- Sb2Sc2Se3Te3 (R3m), -0.5% biaxial strain in the (0001) plane: HSE06+D3 lattice strain perpendicular to the (0001) planes 0.339 %
- trigonal ordered MoSe0.25Te1.75 (P3m1), -3.6% biaxial strain in the (0001) plane: r²SCAN+rVV10 lattice strain perpendicular to the (0001) planes 1.924 %
- rhombohedral Al4RuRh2 (R3m), +2% biaxial strain in the (0001) plane: DFT-r2SCAN lattice strain perpendicular to the (0001) planes -0.921 %
- ZnAuSb (P63mc), -3% biaxial strain in the (0001) plane: DFT-PBEsol lattice strain perpendicular to the (0001) planes 3.725 %
- Ca2Al2Te5 (P-3m1), -0.8% biaxial strain in the (0001) plane: HSE06+D3 lattice strain perpendicular to the (0001) planes 0.568 %
- trigonal ordered Ga0.5Al0.5P (P3m1), -1% biaxial strain in the (0001) plane: DFT-PBEsol lattice strain perpendicular to the (0001) planes 0.471 %
- wurtzite AlP (P63mc), -0.75% biaxial strain in the (0001) plane: DFT-PBEsol lattice strain perpendicular to the (0001) planes 0.403 %
- trigonal NiRh2Ru7 (P3m1), -3% biaxial strain in the (0001) plane: DFT-r2SCAN lattice strain perpendicular to the (0001) planes 1.872 %
- trigonal Si3GeSn2 (P3m1), -2% biaxial strain in the (0001) plane: DFT-r2SCAN lattice strain perpendicular to the (0001) planes 0.756 %
- Sr2AgHgBi2 (P3m1), +0.75% biaxial strain in the (0001) plane: DFT-r2SCAN lattice strain perpendicular to the (0001) planes -0.782 %
- trigonal MoMgF6 (P-31c), -0.8% biaxial strain in the (0001) plane: DFT-HSE06 lattice strain perpendicular to the (0001) planes 0.311 %
- Ga5N4Sb (R3m), -0.5% biaxial strain in the (0001) plane: r²SCAN+rVV10 lattice strain perpendicular to the (0001) planes 0.171 %